Simulation summary

crystal, space group, method, V/N [Å³ per atom]
La2MnInO6, P21/c, r2SCAN+U+rVV10, 13
Al2O2ClF, P-1, r2SCAN+rVV10, 14